DFT results

NiAu (space group Pm3̄m), keeping the PdAu lattice
functional: LDA
electronic density of states near the Fermi level (within about 0.2 eV): 1.522 states/eV per atom
mean Fermi speed: 2.107 10⁵ m/s
spin polarization ratio near the Fermi energy: -61.65 %
maximum local spin moment: 0.335 μB